LuAu2 (P6/mmm) (+2.4% uniaxial strain along [0001]) was studied in PET-OMat-S (machine-learned potential), where its energy difference ΔE with respect to the unstrained lattice equals 3.239 meV/atom and its σ (uniaxial, tension positive) equals 2.009 GPa.

wurtzite GaP (sheared by +3% between the [1-100] and [0001] axes) was studied in PET-OMAD-S (machine-learned potential), where its energy difference ΔE with respect to the unstrained lattice equals 2.208 meV/atom and its shear stress τ equals 1.149 GPa.

An atomically thin sheet of MoTe2 (ε_biax = +3.2% in plane) was studied in AM05, where its energy difference ΔE with respect to the unstrained lattice equals 26.24 meV/atom and its mean in-plane stress (σxx + σyy)/2 (negative in compression) equals 3.365 N/m.

Within DFT-r2SCAN, Mg2Ir2Ga3 (No. 12) ((001) in-plane biaxial strain of +1.2%) (remark: doubtful) is found to have an energy difference ΔE with respect to the unstrained lattice of 1.992 meV/atom.